Calculated properties

## ordered Mg0.4Zn0.6O (space group Imm2), (001) in-plane biaxial strain of -1.5%
r2SCAN+D3(BJ) results
remark: doubtful
hole mass (harmonic mean over directions): 0.904 m_e

## Al3As2Sb (space group P3m1), (0001) in-plane biaxial strain of -1%
LDA results
hole mass (harmonic mean over directions): 0.279 m_e
energy relative to the unstrained cell: 2.408 meV/atom
mean in-plane stress, positive in tension: -1.543 GPa

## orthorhombic MgGeN2, under uniaxial strain of +3% in the [010] direction
GGA-PBEsol results
hole mass (harmonic mean over directions): 0.549 m_e
energy relative to the unstrained cell: 5.732 meV/atom
uniaxial stress, positive in tension: 5.234 GPa

## ordered Sn0.75Ge0.25O2 (space group C2/m)
GGA-PBEsol results
hole mass (harmonic mean over directions): 1.432 m_e

## AsPN2Cl4 (space group Cm)
LDA results
hole mass (harmonic mean over directions): 2.778 m_e

## Sr3HfTi2O9 (space group P4/mmm), +1% biaxial strain in the (100) plane, other dimensions held
GGA-PBEsol results
hole mass (harmonic mean over directions): 1.766 m_e
energy relative to the unstrained cell: 3.096 meV/atom
mean in-plane stress, positive in tension: 4.229 GPa

## Al3P2As (space group Imm2)
PBEsol+D3 results
hole mass (harmonic mean over directions): 0.304 m_e
shear modulus (Hill average): 43.07 GPa
Young's modulus (Hill average): 110.0 GPa
Poisson's ratio (Hill average): 0.277
Vickers hardness (empirical estimate): 6.503 GPa

## KBiTi2O6 (space group Pmm2), lattice parameters set to KBiHf2O6 values
GGA-PBE results
remark: doubtful
hole mass (harmonic mean over directions): 2.083 m_e

## Li2TaNbO6 (space group R3), +2.25% equibiaxial strain in (11-20), other strain components zero
GGA-PBE results
hole mass (harmonic mean over directions): 1.983 m_e

## In8Te2Se3S3 (space group P3m1)
PBE+D3(BJ) results
remark: doubtful: the gap is so narrow that the bands may be inverted
hole mass (harmonic mean over directions): 0.092 m_e

## MgCdZn2S4 (space group P3m1)
GGA-PBE results
hole mass (harmonic mean over directions): 0.537 m_e

## KAgCl2 (space group P-3m1)
PW91 results
hole mass (harmonic mean over directions): 1.587 m_e
shear modulus (Hill average): 6.61 GPa
Young's modulus (Hill average): 18.43 GPa
elastic constant C11: 37.91 GPa
elastic constant C12: 23.95 GPa

## TiSn3S3Se5 (space group P3m1), (0001) in-plane biaxial strain of +1%
PBE+D3(BJ) results
remark: doubtful: the gap is so narrow that the bands may be inverted
hole mass (harmonic mean over directions): 0.743 m_e

## W3MoS2Se6 (space group P3m1), +1.6% equibiaxial strain in (0001), other strain components zero
GLLB-SC results
hole mass (harmonic mean over directions): 1.064 m_e

## Ba3SrTa2O9 (space group P-3m1), (11-20) in-plane biaxial strain of +2%
LDA results
remark: doubtful
hole mass (harmonic mean over directions): 1.719 m_e

## Sc5AlN6 (space group C2/m)
GGA-PBE results
remark: doubtful: the gap is so narrow that the bands may be inverted
hole mass (harmonic mean over directions): 0.388 m_e

## B3 AgBr, (001) in-plane biaxial strain of +0.5%
GFN1-xTB (tight binding) results
hole mass (harmonic mean over directions): 1.142 m_e
energy relative to the unstrained cell: 0.087 meV/atom
mean in-plane stress, positive in tension: 0.083 GPa
expt.: unstrained AgBr (Fm-3m): hole mass = 1.1 m_e

## BaHgGeSe4 (space group Ama2)
GGA-PBE results
hole mass (harmonic mean over directions): 0.806 m_e

## MgCdHgSe3 (space group P3m1), (11-20) in-plane biaxial strain of +0.8%
PBEsol+D3(BJ) results
hole mass (harmonic mean over directions): 0.140 m_e

## InAsO4 (space group Cmcm)
rSCAN results
hole mass (harmonic mean over directions): 1.642 m_e

## ordered InSe0.625S0.375 (space group Cm)
PBE+D3(BJ) results
hole mass (harmonic mean over directions): 0.182 m_e

## BaSrTi2O6 (space group R3m), (0001) in-plane biaxial strain of -2%
PBEsol+U results
remark: doubtful
hole mass (harmonic mean over directions): 1.135 m_e

## ZnCdPb4O6 (space group Cm)
GGA-PBE results
remark: doubtful
hole mass (harmonic mean over directions): 1.051 m_e

## ZrTiO4 (space group P-4m2), at 4 GPa
GGA-PBEsol results
remark: doubtful
hole mass (harmonic mean over directions): 1.171 m_e